Relaxed structures from a DFT study of the reaction SiMe3(NHSiMe3) → SiMe3* + NHSiMe3* (dissociative adsorption) on bare monoclinic HfO2(-111)

They can include metastable forms, forms that only their symmetry keeps from distorting, and reference structures, such as a clean host or a free molecule. Many lattices were held, and may come from another functional. Learned potentials proposed many of the starting structures, and made any amorphous part.

A slab (6 C, 19 H, 36 Hf, 1 N, 72 O and 2 Si atoms), relaxed in r2SCAN+rVV10 with the first 36 atoms held:
136
Lattice="11.8704 0 0 -4.9449 11.0328 0 0 0 27.5" pbc="T T F"
O 7.924 3.174 6
O 2.319 6.852 6
O -3.286 10.529 6
O 10.59 0.416 6.448
O 4.985 4.093 6.448
O -0.62 7.771 6.448
O 4.385 0.5 6.553
O -1.22 4.177 6.553
O 5.045 7.855 6.553
O 8.164 0.628 6.949
Hf 9.442 2.306 6.904
O 2.559 4.306 6.949
Hf 3.837 5.984 6.904
O -3.046 7.983 6.949
Hf -1.768 9.662 6.904
O 1.771 1.988 7.136
O 8.036 5.665 7.136
O 2.431 9.343 7.136
Hf 3.79 2.556 7.16
Hf -1.815 6.234 7.16
Hf 4.451 9.911 7.16
Hf 6.25 0.095 7.445
Hf 0.579 0.316 7.425
Hf 0.645 3.773 7.445
Hf 6.844 3.994 7.425
Hf 6.91 7.45 7.445
Hf 1.239 7.671 7.425
O 5.826 2.098 7.943
O 0.221 5.776 7.943
O 6.486 9.454 7.943
O -0.571 2.208 8.154
O 5.695 5.886 8.154
O 0.09 9.564 8.154
O 8.513 3.06 8.492
O 2.908 6.738 8.492
O -2.697 10.416 8.492
O 3.731 2.876 9.128
O -1.871 6.564 9.132
O 4.398 10.244 9.126
O 6.629 0.183 9.499
O 1.026 3.857 9.494
O 7.296 7.534 9.5
O 0.23 0.261 9.729
O 6.494 3.939 9.723
O 0.887 7.618 9.733
Hf 5.487 2.023 10.03
Hf -0.12 5.704 10.029
Hf 6.15 9.38 10.028
O 4.221 0.427 10.234
O -1.388 4.106 10.206
O 4.884 7.782 10.214
Hf -0.286 2.239 10.269
Hf 5.979 5.914 10.271
Hf 0.37 9.598 10.302
Hf 8.538 3.535 10.498
O 4.028 5.352 10.548
Hf 2.933 7.212 10.49
Hf -2.669 10.884 10.507
O 9.641 1.675 10.57
O -1.578 9.023 10.565
Hf 8.369 0.083 10.732
Hf 2.764 3.759 10.73
Hf -2.84 7.427 10.748
O 1.759 1.834 11.044
O 8.025 5.51 11.046
O 2.431 9.195 11.03
O 7.223 1.924 11.274
O 1.616 5.598 11.271
O -3.981 9.278 11.277
O 4.521 2.925 11.618
O -1.089 6.565 11.64
O 5.168 10.253 11.617
O -0.266 2.702 12.283
O 5.979 6.314 12.293
O 0.371 9.972 12.321
O 8.797 3.563 12.629
O 3.214 7.244 12.611
O -2.39 10.94 12.662
O 2.422 3.675 12.813
O -3.198 7.337 12.835
O 3.085 11.027 12.821
Hf 1.407 1.778 13.329
Hf 7.591 1.995 13.335
Hf 1.999 5.674 13.325
Hf 2.075 9.113 13.306
Hf -3.6 9.353 13.332
Hf 7.666 5.444 13.353
O 0.2 0.106 13.617
Hf 4.448 3.215 13.589
Hf -1.137 6.879 13.614
Hf 5.113 10.564 13.585
O 5.638 1.437 13.692
O 6.479 3.764 13.724
O 0.893 7.439 13.681
O 6.328 8.808 13.717
O 0.086 5.123 13.816
Hf -1.199 3.451 13.87
Hf 5.065 7.145 13.858
Hf -0.529 10.804 13.982
O -1.692 8.906 14.144
O 9.467 1.588 14.217
O 3.856 5.275 14.225
O -2.344 5.343 14.336
O 3.937 9.025 14.33
O 3.245 1.733 14.358
O 0.319 2.579 14.781
O 6.601 6.311 14.784
O 1.089 9.955 14.779
H -3.789 10.265 15.648
H 7.143 0.862 15.807
H 8.036 8.452 15.785
H -0.082 8.052 16.021
H 6.213 2.379 16.094
C -3.606 9.397 16.3
H 3.266 0.611 16.382
H -1.56 7.071 16.361
N -1.012 10.866 16.417
C 6.609 1.467 16.546
C -0.889 7.858 16.736
Si -1.876 9.421 17.042
H 7.498 9.489 17.077
H 1.743 9.392 17.233
H 7.324 1.773 17.319
Si 5.336 0.394 17.403
H -0.44 7.467 17.653
C 1.338 9.968 18.069
H 4.061 2.304 18.328
H 0.77 9.3 18.718
H 2.18 10.354 18.653
C 4.63 1.473 18.759
C -2.194 9.556 18.886
H -2.815 10.425 19.127
H -2.756 8.664 19.19
H 5.44 1.913 19.349
H 3.969 0.94 19.445
H -1.296 9.599 19.505

A slab (6 C, 19 H, 36 Hf, 1 N, 72 O and 2 Si atoms), relaxed in r2SCAN+rVV10 with the first 36 atoms held:
136
Lattice="11.8704 0 0 -4.9449 11.0328 0 0 0 27.5" pbc="T T F"
O 7.924 3.174 6
O 2.319 6.852 6
O -3.286 10.529 6
O 10.59 0.416 6.448
O 4.985 4.093 6.448
O -0.62 7.771 6.448
O 4.385 0.5 6.553
O -1.22 4.177 6.553
O 5.045 7.855 6.553
O 8.164 0.628 6.949
Hf 9.442 2.306 6.904
O 2.559 4.306 6.949
Hf 3.837 5.984 6.904
O -3.046 7.983 6.949
Hf -1.768 9.662 6.904
O 1.771 1.988 7.136
O 8.036 5.665 7.136
O 2.431 9.343 7.136
Hf 3.79 2.556 7.16
Hf -1.815 6.234 7.16
Hf 4.451 9.911 7.16
Hf 6.25 0.095 7.445
Hf 0.579 0.316 7.425
Hf 0.645 3.773 7.445
Hf 6.844 3.994 7.425
Hf 6.91 7.45 7.445
Hf 1.239 7.671 7.425
O 5.826 2.098 7.943
O 0.221 5.776 7.943
O 6.486 9.454 7.943
O -0.571 2.208 8.154
O 5.695 5.886 8.154
O 0.09 9.564 8.154
O 8.513 3.06 8.492
O 2.908 6.738 8.492
O -2.697 10.416 8.492
O 3.739 2.889 9.127
O -1.873 6.585 9.135
O 4.399 10.251 9.128
O 6.635 0.177 9.503
O 1.031 3.866 9.493
O 7.302 7.534 9.503
O 0.219 0.263 9.729
O 6.499 3.946 9.728
O 0.894 7.634 9.733
Hf 5.487 2.021 10.025
Hf -0.126 5.714 10.019
Hf 6.167 9.376 10.041
O 4.218 0.428 10.221
O -1.395 4.11 10.168
O 4.878 7.782 10.176
Hf -0.284 2.248 10.263
Hf 5.985 5.924 10.268
Hf 0.358 9.618 10.322
Hf 8.542 3.546 10.498
Hf 2.937 7.211 10.475
Hf -2.691 10.874 10.497
O 9.651 1.673 10.597
O 4.038 5.358 10.57
O -1.567 9.03 10.568
Hf 8.38 0.085 10.727
Hf 2.766 3.766 10.725
Hf -2.85 7.457 10.78
O 1.759 1.84 11.023
O 8.03 5.52 11.057
O 2.413 9.194 11.064
O 7.222 1.92 11.268
O 1.62 5.614 11.264
O -3.975 9.286 11.288
O 4.529 2.906 11.621
O -1.088 6.559 11.631
O 5.127 10.186 11.624
O -0.234 2.806 12.25
O 6.013 6.409 12.275
O 0.403 10.043 12.374
O 8.822 3.564 12.611
O 3.229 7.277 12.593
O -2.331 10.948 12.601
O 2.44 3.699 12.8
O 3.087 11.03 12.829
O -3.195 7.366 12.871
Hf 2.117 9.089 13.235
O 0.168 0.158 13.342
Hf 1.403 1.804 13.274
Hf 7.588 1.995 13.314
Hf 7.701 5.464 13.328
Hf 2.028 5.686 13.317
Hf -3.534 9.416 13.47
Hf 4.484 3.244 13.582
O 6.496 3.787 13.638
Hf -1.102 6.86 13.593
Hf 5.14 10.592 13.579
O 0.945 7.464 13.697
O 5.679 1.446 13.853
Hf -1.19 3.466 13.857
O 0.14 5.125 13.859
Hf 5.107 7.171 13.861
O 6.384 8.872 13.887
O -1.488 8.824 13.981
Hf -0.722 10.847 13.954
O 9.473 1.604 14.201
O 3.889 5.305 14.202
O 3.266 1.762 14.265
O -2.322 5.32 14.314
O 3.921 9.025 14.3
O 0.315 2.533 14.751
O 6.607 6.283 14.771
O 1.08 9.992 14.905
N -2.729 10.512 15.32
H 1.825 0.415 15.477
H 8.312 7.377 15.899
H 8.478 0.539 16.244
H 6.221 9.41 16.343
H -1.888 7.617 16.48
Si 1.397 10.289 16.508
H 5.776 1.653 16.618
H 4.27 0.73 16.659
C -2.94 7.856 16.668
H 3.845 9.894 16.716
H 11.518 0.045 16.84
Si -3.224 9.698 16.8
C 3.168 10.739 16.856
C 5.31 0.742 17.005
C 6.81 10.024 17.03
H 1.637 7.93 17.162
H -0.054 8.423 17.295
C 0.974 8.748 17.468
H -3.216 7.372 17.612
H 8.188 0.025 17.903
H 6.475 9.791 18.046
H 5.266 0.828 18.095
C -2.387 10.358 18.338
H 2.468 0.415 18.401
H -1.328 10.102 18.404
H 1.107 8.89 18.546
H -2.888 9.936 19.216

A slab (6 C, 19 H, 36 Hf, 1 N, 72 O and 2 Si atoms), relaxed in r2SCAN+rVV10 with the first 36 atoms held:
136
Lattice="11.8704 0 0 -4.9449 11.0328 0 0 0 27.5" pbc="T T F"
O 7.925 3.174 6
O 2.319 6.852 6
O -3.286 10.529 6
O 10.59 0.415 6.448
O 4.985 4.093 6.448
O -0.62 7.771 6.448
O 4.385 0.5 6.553
O -1.22 4.177 6.553
O 5.045 7.855 6.553
O 8.164 0.628 6.949
Hf 9.442 2.306 6.904
O 2.559 4.306 6.949
Hf 3.837 5.984 6.904
O -3.046 7.983 6.949
Hf -1.768 9.662 6.904
O 1.771 1.988 7.136
O 8.036 5.665 7.136
O 2.431 9.343 7.136
Hf 3.791 2.556 7.16
Hf -1.815 6.234 7.16
Hf 4.451 9.911 7.16
Hf 6.25 0.095 7.445
Hf 0.579 0.316 7.425
Hf 0.645 3.773 7.445
Hf 6.844 3.994 7.425
Hf 6.91 7.45 7.445
Hf 1.239 7.671 7.425
O 5.826 2.099 7.943
O 0.221 5.776 7.943
O 6.486 9.454 7.943
O -0.571 2.208 8.154
O 5.695 5.886 8.154
O 0.089 9.564 8.154
O 8.513 3.061 8.492
O 2.908 6.738 8.492
O -2.697 10.416 8.492
O 3.739 2.897 9.13
O -1.872 6.578 9.136
O 4.396 10.239 9.13
O 6.635 0.18 9.494
O 1.026 3.861 9.5
O 7.301 7.535 9.502
O 0.228 0.26 9.728
O 6.497 3.94 9.731
O 0.889 7.619 9.73
Hf 5.485 2.023 10.027
Hf 6.153 9.373 10.031
Hf -0.133 5.714 10.052
O 4.212 0.432 10.186
O -1.389 4.103 10.205
O 4.877 7.784 10.209
Hf -0.287 2.242 10.267
Hf 5.986 5.92 10.266
Hf 0.375 9.596 10.266
Hf 8.539 3.533 10.496
Hf 2.932 7.206 10.496
Hf -2.675 10.894 10.492
O 9.634 1.672 10.558
O 4.038 5.349 10.57
O -1.562 9.039 10.589
Hf 8.371 0.077 10.735
Hf 2.761 3.758 10.738
Hf -2.817 7.427 10.775
O 1.757 1.846 11.032
O 2.424 9.187 11.044
O 8.031 5.516 11.054
O 7.217 1.912 11.275
O 1.621 5.597 11.276
O -3.981 9.272 11.281
O 4.511 2.879 11.638
O 5.178 10.264 11.626
O -1.103 6.565 11.659
O -0.279 2.666 12.286
O 6.008 6.366 12.27
O 0.441 10.129 12.26
O 8.822 3.559 12.608
O 3.212 7.249 12.628
O -2.418 10.962 12.612
O 2.41 3.674 12.831
O 3.094 11.029 12.832
O -3.176 7.356 12.886
Hf 1.407 1.783 13.332
Hf 7.61 2 13.326
Hf 7.677 5.447 13.327
Hf 1.995 5.679 13.334
Hf 2.064 9.131 13.325
Hf -3.608 9.379 13.335
Hf 4.47 3.223 13.602
O 6.49 3.785 13.638
O 0.868 7.465 13.574
Hf 5.113 10.564 13.599
O 0.21 0.107 13.693
Hf -1.16 6.894 13.718
O 6.308 8.816 13.703
O 0.054 5.137 13.771
Hf 5.071 7.142 13.833
Hf -0.534 10.842 13.828
O 5.711 1.475 13.865
Hf -1.206 3.461 13.861
O 3.926 5.248 14.149
O -1.676 9.022 14.111
O 9.465 1.604 14.235
O 3.27 1.683 14.324
O -2.374 5.308 14.341
O 3.911 9.035 14.34
O 0.343 2.624 14.777
O 6.596 6.298 14.772
O 0.945 9.905 14.782
H 7.877 7.993 15.425
H 1.644 4.84 15.623
H 2.075 6.626 15.662
H -3.477 9.738 15.767
H -0.151 8.078 15.882
C 1.752 5.745 16.234
N -0.791 7.314 16.153
C -3.621 8.722 16.159
H -1.838 4.645 16.748
H -0.336 3.699 16.823
H 2.563 5.54 16.938
H 7.426 8.806 16.879
Si 0.129 6.105 17.101
Si -2.105 8.121 17.085
H -0.851 10.247 17.15
C -0.879 4.543 17.264
H 8.399 6.185 17.758
C -1.341 9.614 17.9
H -1.09 4.297 18.308
C -2.86 6.915 18.299
H -2.107 10.219 18.395
H 1.318 7.651 18.63
H -0.581 9.355 18.641
C 0.655 6.789 18.764
H -2.174 6.372 18.948
H 8.332 7.487 18.941
H 1.233 6.016 19.285
H -0.159 7.09 19.425

A slab (6 C, 19 H, 36 Hf, 1 N, 72 O and 2 Si atoms), relaxed in r2SCAN+rVV10 with the first 36 atoms held:
136
Lattice="11.8704 0 0 -4.9449 11.0328 0 0 0 27.5" pbc="T T F"
O 7.925 3.174 6
O 2.319 6.852 6
O -3.286 10.529 6
O 10.59 0.415 6.448
O 4.985 4.093 6.448
O -0.62 7.771 6.448
O 4.385 0.5 6.553
O -1.22 4.177 6.553
O 5.045 7.855 6.553
O 8.164 0.628 6.949
Hf 9.442 2.306 6.904
O 2.559 4.306 6.949
Hf 3.837 5.984 6.904
O -3.046 7.983 6.949
Hf -1.768 9.662 6.904
O 1.771 1.988 7.136
O 8.036 5.665 7.136
O 2.431 9.343 7.136
Hf 3.791 2.556 7.16
Hf -1.815 6.234 7.16
Hf 4.451 9.911 7.16
Hf 6.25 0.095 7.445
Hf 0.579 0.316 7.425
Hf 0.645 3.773 7.445
Hf 6.844 3.994 7.425
Hf 6.91 7.45 7.445
Hf 1.239 7.671 7.425
O 5.826 2.099 7.943
O 0.221 5.776 7.943
O 6.486 9.454 7.943
O -0.571 2.208 8.154
O 5.695 5.886 8.154
O 0.089 9.564 8.154
O 8.513 3.061 8.492
O 2.908 6.738 8.492
O -2.697 10.416 8.492
O 3.739 2.897 9.13
O -1.871 6.578 9.136
O 4.396 10.239 9.13
O 6.635 0.18 9.494
O 1.026 3.861 9.5
O 7.3 7.535 9.502
O 0.228 0.26 9.729
O 6.496 3.94 9.731
O 0.889 7.619 9.73
Hf 5.485 2.023 10.027
Hf 6.152 9.374 10.031
Hf -0.133 5.714 10.052
O 4.211 0.432 10.186
O -1.389 4.103 10.205
O 4.877 7.784 10.21
Hf -0.287 2.242 10.267
Hf 5.985 5.92 10.266
Hf 0.375 9.596 10.266
Hf 8.539 3.533 10.496
Hf 2.931 7.206 10.496
Hf -2.675 10.894 10.492
O 9.634 1.672 10.559
O 4.038 5.349 10.57
O -1.563 9.039 10.589
Hf 8.371 0.076 10.735
Hf 2.761 3.758 10.738
Hf -2.818 7.427 10.775
O 1.757 1.846 11.032
O 2.424 9.186 11.044
O 8.032 5.516 11.054
O 7.217 1.913 11.275
O 1.621 5.597 11.277
O -3.981 9.272 11.281
O 4.511 2.879 11.639
O 5.177 10.265 11.625
O -1.104 6.564 11.659
O -0.278 2.668 12.286
O 6.008 6.365 12.27
O 0.441 10.131 12.259
O 8.822 3.559 12.608
O 3.212 7.249 12.629
O -2.418 10.963 12.613
O 2.411 3.674 12.831
O 3.093 11.029 12.832
O -3.177 7.356 12.885
Hf 1.407 1.783 13.333
Hf 7.61 2 13.326
Hf 7.677 5.447 13.327
Hf 1.996 5.679 13.335
Hf 2.064 9.132 13.325
Hf -3.608 9.379 13.334
Hf 4.47 3.224 13.602
O 6.49 3.786 13.637
O 0.867 7.466 13.574
Hf 5.112 10.564 13.599
O 0.209 0.107 13.693
Hf -1.161 6.895 13.718
O 6.307 8.816 13.701
O 0.055 5.138 13.774
Hf 5.071 7.143 13.833
Hf -0.534 10.843 13.828
O 5.712 1.476 13.866
Hf -1.206 3.462 13.861
O -1.675 9.022 14.109
O 9.465 1.603 14.234
O 3.926 5.249 14.15
O 3.27 1.684 14.324
O -2.374 5.308 14.341
O 3.91 9.035 14.342
O 0.342 2.623 14.778
O 6.598 6.3 14.77
O 0.944 9.907 14.781
H 7.879 7.989 15.418
H 1.637 4.843 15.626
H 2.064 6.63 15.662
H -3.477 9.736 15.76
H -0.156 8.078 15.884
C 1.746 5.749 16.236
N -0.797 7.314 16.153
C -3.623 8.72 16.152
H -1.838 4.639 16.733
H -0.334 3.698 16.82
H 2.556 5.545 16.942
H 7.419 8.804 16.867
Si 0.121 6.104 17.101
Si -2.112 8.118 17.084
H -0.832 10.229 17.168
C -0.883 4.539 17.259
H 8.389 6.18 17.743
C -1.35 9.608 17.909
H -1.103 4.291 18.3
C -2.873 6.907 18.29
H -2.121 10.226 18.38
H 1.298 7.651 18.638
H -0.614 9.344 18.672
C 0.64 6.785 18.768
H -2.192 6.362 18.942
H 8.316 7.478 18.931
H 1.22 6.013 19.287
H -0.177 7.081 19.427

A slab (6 C, 19 H, 36 Hf, 1 N, 72 O and 2 Si atoms), relaxed in r2SCAN+rVV10 with the first 36 atoms held:
136
Lattice="11.8704 0 0 -4.9449 11.0328 0 0 0 27.5" pbc="T T F"
O 7.925 3.174 6
O 2.319 6.852 6
O -3.286 10.529 6
O 10.59 0.415 6.448
O 4.985 4.093 6.448
O -0.62 7.771 6.448
O 4.385 0.5 6.553
O -1.22 4.177 6.553
O 5.045 7.855 6.553
O 8.164 0.628 6.949
Hf 9.442 2.306 6.904
O 2.559 4.306 6.949
Hf 3.837 5.984 6.904
O -3.046 7.983 6.949
Hf -1.768 9.662 6.904
O 1.771 1.988 7.136
O 8.036 5.665 7.136
O 2.431 9.343 7.136
Hf 3.791 2.556 7.16
Hf -1.815 6.234 7.16
Hf 4.451 9.911 7.16
Hf 6.25 0.095 7.445
Hf 0.579 0.316 7.425
Hf 0.645 3.773 7.445
Hf 6.844 3.994 7.425
Hf 6.91 7.45 7.445
Hf 1.239 7.671 7.425
O 5.826 2.099 7.943
O 0.221 5.776 7.943
O 6.486 9.454 7.943
O -0.571 2.208 8.154
O 5.695 5.886 8.154
O 0.089 9.564 8.154
O 8.513 3.061 8.492
O 2.908 6.738 8.492
O -2.697 10.416 8.492
O 3.737 2.897 9.13
O -1.864 6.579 9.127
O 4.399 10.246 9.13
O 6.637 0.181 9.495
O 1.033 3.858 9.497
O 7.292 7.544 9.5
O 0.23 0.264 9.728
O 6.49 3.945 9.733
O 0.889 7.617 9.734
Hf 5.487 2.026 10.025
Hf -0.115 5.702 10.029
Hf 6.145 9.383 10.034
O 4.211 0.431 10.176
O -1.388 4.107 10.183
O 4.873 7.786 10.206
Hf -0.285 2.244 10.27
Hf 5.976 5.93 10.297
Hf 0.374 9.6 10.263
Hf 8.538 3.544 10.489
Hf 2.936 7.203 10.507
Hf -2.671 10.894 10.499
O 9.643 1.679 10.572
O 4.034 5.347 10.578
O -1.563 9.03 10.586
Hf 8.379 0.086 10.735
Hf 2.764 3.754 10.742
Hf -2.841 7.438 10.733
O 1.76 1.838 11.046
O 8.028 5.525 11.027
O 2.425 9.189 11.041
O 7.224 1.926 11.263
O 1.618 5.592 11.283
O -3.987 9.279 11.28
O 4.508 2.873 11.635
O -1.113 6.541 11.625
O 5.181 10.257 11.638
O -0.254 2.727 12.278
O 5.999 6.391 12.309
O 0.419 10.133 12.255
O 8.829 3.584 12.603
O 3.235 7.237 12.646
O -2.387 10.93 12.623
O 8.037 0.02 12.815
O 2.423 3.68 12.834
O -3.178 7.363 12.827
Hf 1.413 1.786 13.338
Hf 7.609 2.015 13.312
Hf 7.683 5.451 13.3
Hf 2.015 5.679 13.343
Hf 2.072 9.143 13.284
Hf -3.599 9.361 13.333
O 0.854 7.485 13.501
O 0.222 0.111 13.629
Hf 4.472 3.221 13.602
O 6.487 3.784 13.604
Hf -1.143 6.905 13.586
Hf 5.113 10.591 13.618
O 0.099 5.166 13.845
O 6.339 8.829 13.832
O 5.709 1.475 13.864
Hf -1.19 3.486 13.861
Hf -0.52 10.831 13.856
Hf 5.071 7.166 13.965
O 9.467 1.631 14.21
O 3.921 5.232 14.198
O -1.704 8.958 14.187
O 3.27 1.679 14.326
O -2.328 5.358 14.315
O 3.895 9.066 14.269
O 0.323 2.599 14.776
O 6.654 6.233 14.774
O 0.992 9.928 14.757
H 1.829 7.006 15.536
H 7.84 7.781 15.713
H 6.129 10.993 15.903
H 2.456 5.391 16.09
H -3.641 9.49 16.159
H 4.42 10.46 16.187
C 2.136 6.391 16.394
H 5.52 6.642 16.532
N 4.968 7.508 16.52
C 7.812 8.535 16.506
C 5.434 10.493 16.595
H 2.348 9.451 16.877
H 1.233 6.282 17.006
Si 6.06 8.798 17.112
H -3.397 8.19 17.307
Si 3.431 7.295 17.397
H 10.334 0.137 17.455
C 2.681 8.953 17.795
H 1.788 8.78 18.405
H 3.328 9.634 18.351
H 4.206 5.302 18.649
C 3.731 6.251 18.919
C 6.165 8.778 18.985
H 6.884 9.547 19.289
H 2.779 6.009 19.402
H 6.542 7.818 19.352
H 5.223 8.991 19.495
H 4.365 6.743 19.659

A slab (6 C, 19 H, 36 Hf, 1 N, 72 O and 2 Si atoms), relaxed in r2SCAN+rVV10 with the first 36 atoms held:
136
Lattice="11.8704 0 0 -4.9449 11.0328 0 0 0 27.5" pbc="T T F"
O 7.924 3.174 6
O 2.319 6.852 6
O -3.286 10.529 6
O 10.59 0.416 6.448
O 4.985 4.093 6.448
O -0.62 7.771 6.448
O 4.385 0.5 6.553
O -1.22 4.177 6.553
O 5.045 7.855 6.553
O 8.164 0.628 6.949
Hf 9.442 2.306 6.904
O 2.559 4.306 6.949
Hf 3.837 5.984 6.904
O -3.046 7.983 6.949
Hf -1.768 9.662 6.904
O 1.771 1.988 7.136
O 8.036 5.665 7.136
O 2.431 9.343 7.136
Hf 3.79 2.556 7.16
Hf -1.815 6.234 7.16
Hf 4.451 9.911 7.16
Hf 6.25 0.095 7.445
Hf 0.579 0.316 7.425
Hf 0.645 3.773 7.445
Hf 6.844 3.994 7.425
Hf 6.91 7.45 7.445
Hf 1.239 7.671 7.425
O 5.826 2.098 7.943
O 0.221 5.776 7.943
O 6.486 9.454 7.943
O -0.571 2.208 8.154
O 5.695 5.886 8.154
O 0.09 9.564 8.154
O 8.513 3.06 8.492
O 2.908 6.738 8.492
O -2.697 10.416 8.492
O 3.734 2.9 9.136
O -1.869 6.561 9.13
O 4.399 10.252 9.13
O 6.631 0.183 9.5
O 1.035 3.857 9.501
O 7.295 7.535 9.494
O 0.231 0.263 9.731
O 6.494 3.941 9.73
O 0.888 7.615 9.729
Hf -0.113 5.696 10.031
Hf 6.145 9.378 10.027
Hf 5.472 2.036 10.052
O 4.217 0.426 10.206
O -1.388 4.107 10.21
O 4.872 7.788 10.187
Hf -0.28 2.242 10.266
Hf 5.98 5.918 10.266
Hf 0.374 9.597 10.267
Hf 8.537 3.528 10.496
Hf 2.93 7.217 10.493
Hf -2.671 10.888 10.496
O 9.643 1.671 10.571
O 4.042 5.361 10.589
O -1.576 9.027 10.558
Hf 8.366 0.08 10.739
Hf -2.839 7.432 10.735
Hf 2.788 3.75 10.775
O 8.03 5.509 11.044
O 2.417 9.2 11.033
O 1.766 1.838 11.054
O 7.226 1.92 11.276
O 1.624 5.595 11.282
O -3.993 9.268 11.275
O -1.087 6.588 11.626
O 5.171 10.233 11.639
O 4.502 2.887 11.659
O -0.257 2.689 12.27
O 6.046 6.451 12.26
O 0.381 10.019 12.287
O 8.817 3.571 12.628
O 3.187 7.284 12.613
O -2.388 10.914 12.608
O -3.172 7.351 12.832
O 3.071 11.029 12.831
O 2.429 3.678 12.886
Hf 1.411 1.769 13.327
Hf 7.601 2.001 13.335
Hf 7.669 5.454 13.326
Hf 1.997 5.701 13.336
Hf 2.067 9.138 13.334
Hf -3.6 9.355 13.326
O 0.225 0.108 13.637
O 6.473 3.788 13.577
Hf -1.152 6.887 13.599
Hf 5.131 10.579 13.603
Hf 4.444 3.217 13.718
O 0.042 5.138 13.702
O 0.87 7.461 13.697
O 5.659 1.459 13.771
Hf -1.195 3.465 13.833
Hf 5.072 7.165 13.829
O 6.373 8.831 13.866
Hf -0.545 10.817 13.861
O 9.531 1.571 14.15
O 3.93 5.344 14.111
O -1.746 8.959 14.236
O 3.231 1.63 14.342
O -2.355 5.357 14.341
O 3.931 9.039 14.324
O 0.33 2.621 14.771
O 6.55 6.23 14.782
O 1.003 9.98 14.778
H 1.616 4.3 15.41
H 7.24 1.162 15.619
H 7.679 2.947 15.663
H 2.127 6.046 15.763
H 5.447 4.399 15.885
C 1.98 5.028 16.15
C 7.355 2.065 16.233
N 4.809 3.631 16.152
H 3.787 0.948 16.713
H 5.29 0.011 16.849
H 8.164 1.853 16.937
H 1.149 5.107 16.861
Si 5.733 2.425 17.099
Si 3.489 4.426 17.084
H 4.75 6.547 17.179
C 4.731 0.858 17.262
H 2.136 2.473 17.733
C 4.239 5.918 17.917
H 4.485 0.628 18.301
C 2.732 3.207 18.284
H 3.463 6.525 18.392
H 6.908 3.983 18.624
H 4.978 5.657 18.678
C 6.253 3.116 18.761
H 3.416 2.67 18.94
H 2.039 3.77 18.92
H 6.835 2.349 19.285
H 5.435 3.414 19.419

A slab (6 C, 19 H, 36 Hf, 1 N, 72 O and 2 Si atoms), relaxed in r2SCAN+rVV10 with the first 36 atoms held:
136
Lattice="11.8704 0 0 -4.9449 11.0328 0 0 0 27.5" pbc="T T F"
O 7.925 3.174 6
O 2.319 6.852 6
O -3.286 10.529 6
O 10.59 0.415 6.448
O 4.985 4.093 6.448
O -0.62 7.771 6.448
O 4.385 0.5 6.553
O -1.22 4.177 6.553
O 5.045 7.855 6.553
O 8.164 0.628 6.949
Hf 9.442 2.306 6.904
O 2.559 4.306 6.949
Hf 3.837 5.984 6.904
O -3.046 7.983 6.949
Hf -1.768 9.662 6.904
O 1.771 1.988 7.136
O 8.036 5.665 7.136
O 2.431 9.343 7.136
Hf 3.791 2.556 7.16
Hf -1.815 6.234 7.16
Hf 4.451 9.911 7.16
Hf 6.25 0.095 7.445
Hf 0.579 0.316 7.425
Hf 0.645 3.773 7.445
Hf 6.844 3.994 7.425
Hf 6.91 7.45 7.445
Hf 1.239 7.671 7.425
O 5.826 2.099 7.943
O 0.221 5.776 7.943
O 6.486 9.454 7.943
O -0.571 2.208 8.154
O 5.695 5.886 8.154
O 0.089 9.564 8.154
O 8.513 3.061 8.492
O 2.908 6.738 8.492
O -2.697 10.416 8.492
O 3.74 2.88 9.134
O -1.861 6.59 9.129
O 4.384 10.257 9.131
O 6.641 0.175 9.506
O 1.033 3.859 9.495
O 7.294 7.537 9.501
O 0.229 0.269 9.725
O 6.493 3.936 9.737
O 0.897 7.629 9.729
Hf 5.501 2.013 10.031
Hf -0.123 5.705 10.026
Hf 6.119 9.401 10.068
O 4.214 0.43 10.21
O -1.396 4.12 10.169
O 4.872 7.771 10.19
Hf -0.287 2.248 10.268
Hf 5.985 5.923 10.265
Hf 0.376 9.612 10.272
Hf 8.536 3.546 10.493
Hf 2.939 7.193 10.475
Hf -2.683 10.887 10.49
O 9.646 1.697 10.588
O 4.031 5.341 10.56
O -1.558 9.034 10.577
Hf 2.767 3.747 10.737
Hf -2.844 7.445 10.737
Hf 8.432 0.074 10.794
O 1.752 1.836 11.047
O 8.029 5.535 11.026
O 2.423 9.185 11.069
O 7.227 1.908 11.291
O 1.61 5.593 11.271
O -3.975 9.279 11.276
O 4.517 2.875 11.649
O -1.09 6.566 11.64
O 5.147 10.227 11.639
O -0.258 2.796 12.261
O 5.993 6.353 12.277
O 0.431 10.094 12.308
O 8.787 3.621 12.598
O 3.212 7.239 12.587
O -2.354 10.919 12.612
O 2.426 3.688 12.825
O -3.18 7.369 12.838
O 3.098 11.032 12.923
Hf 2.171 9.074 13.221
Hf 1.363 1.802 13.317
Hf 7.589 2.026 13.335
Hf 7.675 5.464 13.322
Hf 1.992 5.679 13.323
Hf -3.634 9.364 13.34
O 0.217 0.119 13.464
Hf 4.452 3.228 13.612
Hf -1.133 6.92 13.601
O 0.894 7.506 13.619
O 6.462 3.793 13.653
O 6.323 8.807 13.753
Hf -0.614 10.86 13.801
O 5.673 1.457 13.887
Hf -1.23 3.503 13.854
O 0.1 5.189 13.878
Hf 5.074 7.139 13.863
Hf 5.124 10.591 13.886
O 9.428 1.757 14.223
O 3.853 5.279 14.222
O -1.66 8.975 14.171
O 3.238 1.677 14.292
O -2.335 5.38 14.313
O 3.873 8.923 14.333
O 0.284 2.593 14.758
O 6.604 6.287 14.77
O 1.038 9.948 14.83
H 7.694 8.182 15.744
H -3.453 9.848 15.909
N 5.534 10.758 15.909
H 10.655 0.711 16.104
C -3.991 9.03 16.417
Si 1.064 9.959 16.492
H 4.086 0.554 16.553
H 4.884 7.674 16.673
H 2.223 7.785 16.683
H -1.423 9.906 16.729
H 3.362 10.891 16.721
H 7.063 1.12 16.811
H 0.464 7.575 16.767
C -0.624 10.604 16.99
C 7.308 0.093 17.108
C 1.298 8.21 17.086
Si 6.258 9.738 17.078
H -3.31 8.67 17.195
C 5.151 8.297 17.535
H 4.218 8.647 17.985
H -0.67 10.755 18.074
H 7.359 0.079 18.203
H 1.36 8.151 18.177
H 5.65 7.635 18.25
H 0.436 0.487 18.408
C 6.651 10.715 18.626
H 10.692 0.144 19.037
H 7.089 10.085 19.406
